## monoclinic Ru2Ni6SiGe3 (space group Pm)
r2SCAN meta-GGA results
electronic density of states near the Fermi level (within about 0.4 eV): 0.621 states/eV per atom
excess enthalpy over a mechanical mixture of Pmc21 RuNi3Ge2 and Pmc21 RuNi3Si2: -5.690 meV per atom

## rhombohedral Ti4Pt3 intermetallic (space group R-3)
WC results
electronic density of states near the Fermi level (within about 0.4 eV): 1.048 states/eV per atom

## trigonal In3PSb2 (space group P-3m1), sulfur substituting for phosphorus, 1 in 4
HSE06 hybrid DFT results
electronic density of states near the Fermi level (within about 0.4 eV): 0.402 states/eV per atom

## ScPtPd2 (space group P4/mmm)
r²SCAN+SOC results
electronic density of states near the Fermi level (within about 0.4 eV): 0.669 states/eV per atom